[r2SCAN+D4] SbAsTeSe2 (No. 160): magnetic moment = 0.00 μB per atom
[r2SCAN+rVV10] AgKTe (No. 129), neutral Te vacancy: change of the net moment by a vacancy = 0.00 μB
[r2SCAN+rVV10] ZrCuSiAs-type LaZnAsO (P4/nmm): bulk modulus = 79 GPa
[DFT (PBEsol)] Zr3AsTe3 (No. 176), (12-31)-oriented surface: surface energy = 0.85 J/m²
[r2SCAN meta-GGA] inverse Heusler GaCoFe2: magnetic moment = 1.60 μB per atom; vs experimental value: GaCoFe2 (L2_1, Fm-3m): saturation moment per atom 1.27 μB
[r2SCAN meta-GGA] TbCu2Al3 (P6/mmm): formation energy = -0.49 eV per atom
[r2SCAN+rVV10] RbHg(NO3)Cl2 (P63/mmc): electrons' distance to the next band at their edge = 0.14 eV, holes' least distance to the next band, among the states near their edge = 0.00 eV, hole mass in the lightest direction = 48.34 mₑ, distance from the holes' edge to the other spin's = 0.00 eV, holes' distance to the next band at their edge = 0.03 eV
[HSE06 hybrid DFT] Cs2Te2 (No. 55): theoretical band gap = 1.83 eV